Simulation summary

According to DFT-r2SCAN, tetragonal B2 Ir5 Mg3 [P4/mbm] has a net magnetic moment of 0.00 μB/atom.

According to HSE06+D3, GaSeI [R3m] has a net magnetic moment of 0.00 μB/atom.

At the DFT-r2SCAN level, SrSb2O2(CO3)2 [Ccc2] shows a net magnetic moment of 0.00 μB/atom.

According to r2SCAN+rVV10, orthorhombic Cs1 Na1 Se3 Ti1 [Cmcm] has a net magnetic moment of 0.00 μB/atom.

At the DFT-r2SCAN level, cubic Fe1 Os1 Si2 [Fm-3m] shows a net magnetic moment of 0.00 μB/atom.

At the DFT-r2SCAN level, CsSnAsF6 [R3m] shows a net magnetic moment of 0.00 μB/atom.

At the r2SCAN+rVV10 level, K2NiF4-type Ba2ZrS4 shows a net magnetic moment of 0.00 μB/atom.

At the r2SCAN+rVV10 level, trigonal Al1 Ge2 Se1 [P-3m1] shows a net magnetic moment of 0.00 μB/atom.

At the DFT-r2SCAN level, LiCdAs [P4/nmm] shows a net magnetic moment of 0.00 μB/atom.

According to r2SCAN+rVV10, trigonal Na1 Nb1 S6 Ti2 [P-31m] has a net magnetic moment of 0.00 μB/atom.

At the DFT-r2SCAN level, trigonal Cl1 K1 O4 S1 Zn1 [P3] shows a net magnetic moment of 0.00 μB/atom.

At the DFT-r2SCAN level, tetragonal In3 Sr1 Tl1 [I4mm] shows a net magnetic moment of 0.00 μB/atom.